Computed values

## bare Ge(100) slab with p(2×2) dimer buckling, surface Ge atom (bonded to 3 Ge, and to B of the adsorbate; 0.4 Å below the adsorbate-free surface's top heavy atom) beside intact adsorbed BCl3, at a coverage of 0.78/nm²
r²SCAN+rVV10 results
remark: partly dissociated, with a bond stretched by over 18%; at best metastable, as a reacted form is lower
shortest Ge–Ge bond: 2.43 Å
d_max(Ge–Ge): 2.50 Å
surface–adsorbate Ge–B bond length: 2.11 Å